First-principles data

Crystal & Case & Functional & Remark & avg. M–NH$_2$ bond length (surface NH$_2$, bound to 1 cation) [angstrom] & Average Bader charge per surface NH$_2$ with 1 cation neighbor [e] & Average surface M–O_3c bond length [angstrom] & Mean Bader charge q$_B$ of μ_3-O at the surface [e] & Average bond length of surface OH bridging 2 metal atoms [angstrom] & Mean Bader charge of surface μ_2-OH [e] \\
\hline
free-standing (100) slab of tetragonal (P42/nmc) ZrO$_2$ with 8 cation layers & planes indexed using lattice constants 3.6, 3.6, 5.2 Å, after adsorption of 1 NH$_3$ on each face of the 37 Å² cell & r2SCAN+rVV10 & not checked against measurements; it may have no barrier to the lower form; only metastable & 2.12 & -0.62 & 2.11 & -1.31 & 2.20 & -0.73 \\